Calculated properties

gas-phase reaction InFI₂ + HI → InI₃ + HF
functional: CCSD(T)//ωB97X-D3(BJ)
reaction enthalpy at 298 K: -85.6 kJ/mol

gas-phase reaction WF₅I + HI → WF₄I₂ + HF
functional: ωB97M-V//ωB97X-D3(BJ)
remark: this method missed its lab check on transition metals' reaction enthalpies
reaction enthalpy at 298 K: 48.8 kJ/mol
Gibbs energy of reaction at 100 °C and 1 bar: 53.7 kJ/mol
Gibbs energy of reaction at 200 °C and 1 bar: 55.4 kJ/mol
Gibbs energy of reaction at 300 °C and 1 bar: 57.0 kJ/mol
Gibbs energy of reaction at 400 °C and 1 bar: 58.7 kJ/mol